Simulation summary

When copper impurity at the CSL Σ9 (114)[1-10] symmetric tilt boundary in fcc rhodium (solute on the Rh site 1.7 Å away from the interface plane, boundary area of 1.23 nm² per solute atom) is calculated with DFT-r2SCAN (remark: this method missed its lab check), the solute segregation energy, referenced to a substitutional site in bulk Rh (negative values favour segregation) is -0.25 eV.